## MgCdHf2O6 [Pmn21]
PBEsol results
density: 8.379 g cm⁻³
mean nearest-neighbour (NN) spacing: 2.082 Å
cell length a: 7.831 Å
unit-cell parameter b: 5.564 Å
unit-cell edge length c: 5.365 Å
mean distance between the hafnium site and the 6 closest atoms: 2.075 Å

## AuInO [P-42m, no. 111]
PBEsol results
density: 9.230 g cm⁻³
mean nearest-neighbour (NN) spacing: 2.088 Å
cell length a: 4.977 Å
unit-cell edge length c: 9.522 Å
mean distance between the gold site and the 2 closest atoms: 2.028 Å

## LaTaO4 [P2/c]
PBEsol results
density: 7.840 g cm⁻³
mean nearest-neighbour (NN) spacing: 2.002 Å
cell length a: 5.295 Å
unit-cell parameter b: 5.671 Å
unit-cell edge length c: 5.455 Å
β (conventional cell): 96.99 °

## MgLiP [Pnma]
PBE results
density: 2.169 g cm⁻³
mean nearest-neighbour (NN) spacing: 2.549 Å
cell length a: 6.512 Å
unit-cell parameter b: 3.873 Å
unit-cell edge length c: 7.553 Å
mean distance between the lithium site and the 4 closest atoms: 2.510 Å

## ordered Hf$_{0.75}$Ti$_{0.25}$O$_2$ [P-4m2, no. 115]
LDA results
density: 9.563 g cm⁻³
mean nearest-neighbour (NN) spacing: 2.012 Å
cell length a: 3.491 Å
unit-cell edge length c: 10.13 Å
mean distance between the titanium site and the 8 closest atoms: 2.130 Å

## BiZnPd$_2$ [Fm-3m, no. 225]
PBEsol results
density: 11.77 g cm⁻³
mean nearest-neighbour (NN) spacing: 2.816 Å
cell length a: 6.503 Å
mean distance between the zinc site and the 8 closest atoms: 2.816 Å

## Ni
PBE results
density: 8.947 g cm⁻³
mean nearest-neighbour (NN) spacing: 2.488 Å
cell length a: 3.519 Å
mean distance between the nickel site and the 12 closest atoms: 2.488 Å
experiment: density = 8.9 g/cm³ (fibre), a = 3.52 Å (cubic, 300 K)

## ScBa$_6$Li [P-6m2, no. 187]
PBE results
density: 3.555 g cm⁻³
mean nearest-neighbour (NN) spacing: 4.073 Å
cell length a: 8.361 Å
unit-cell edge length c: 6.758 Å
mean distance between the lithium site and the 12 closest atoms: 4.151 Å

## Ag2In2SeS3 [C2]
r2SCAN results
density: 5.069 g cm⁻³
mean nearest-neighbour (NN) spacing: 2.513 Å
cell length a: 12.90 Å
unit-cell parameter b: 5.916 Å
unit-cell edge length c: 5.997 Å
β (conventional cell): 117.3 °

## Zr3Si3N8 [Pm]
PBEsol results
density: 4.229 g cm⁻³
mean nearest-neighbour (NN) spacing: 1.841 Å
cell length a: 7.941 Å
unit-cell parameter b: 3.177 Å
unit-cell edge length c: 7.954 Å
β (conventional cell): 113.1 °

## LiMg4As3 [P-6m2]
PBEsol results
density: 3.207 g cm⁻³
mean nearest-neighbour (NN) spacing: 2.652 Å
cell length a: 4.408 Å
unit-cell edge length c: 10.12 Å
mean distance between the lithium site and the 6 closest atoms: 2.545 Å

## CrAgO$_2$ [C2/m, no. 12]
PBEsol results
density: 6.916 g cm⁻³
mean nearest-neighbour (NN) spacing: 2.003 Å
cell length a: 4.982 Å
unit-cell parameter b: 2.964 Å
unit-cell edge length c: 6.430 Å
β (conventional cell): 104.0 °
experiment: CrAgO2 (delafossite type, R-3m): density = 6.63 g/cm³